DFT results

## B2 iron monoaluminide
GGA-PBE results
lattice parameter a: 2.881 Å
ρ_calc: 5.749 g/cm3
nearest-neighbor distance averaged over all atoms: 2.495 Å
experiment: a = 2.909 Å (CsCl type), density = 5.56 g/cm³